| Compound | Space group | Case | Method | Remark | ΔE_sub [eV] |
|---|---|---|---|---|---|
| stannite Cu₂HgGeS₄ | I4̄2m | vanadium replacing mercury, 1 in 5 | PBEsol | - | -0.2 |
| Pd₃InAs | P1 | Ag_{In} center (site 1 of 2), 1 in 6 | SOGGA | doubtful: it includes the strain energy of another functional's geometry | 1.3 |
| Au5Sn | R32 | Mn substituting for Au (next to 9 Au and 3 Sn), 1 in 20 | PET-OMat-S (machine-learned potential) | - | 0.0 |
| 2H-CuAlO2 | P63/mmc | Ti substituting for Al, 1 in 18 | PBEsol | - | 1.3 |
| MgCd2ZnO4 | C2/m | Cu substituting for Cd, 1 in 8 | PET-OMat-S (machine-learned potential) | - | 1.5 |
| Ga₆N₃As₂Sb | Cm | Sn_{Ga} center (site 4 of 6), 1 in 18 | optPBE-vdW | doubtful: it includes the strain energy of another functional's geometry | 0.3 |
| FePt₃ | P4/mmm | Hf_{Fe} center, 1 in 8 | r2SCAN | doubtful | -3.3 |
| SrCaGaSi | Amm2 | Na_{Ca} center, 1 in 7 | HSE06 | - | 1.0 |
| LiC₂HO₂ | P1̄ | As_{O} center (site 2 of 2), 1 in 16 | HSE06 | doubtful: the cell isn't fully relaxed | 5.5 |
| CoPt₄ | C2/m | Ag_{Pt} center, 1 in 24 | r2SCAN | - | 0.4 |
| Pt₃In₂ | P6₃/mmc | Ni_{Pt} center, 1 in 24 | PBEsol | - | 0.6 |
| In₃S₄ | I4₁/amd | Cd_{In} center (6-fold site), 1 in 12 | r2SCAN | - | -0.8 |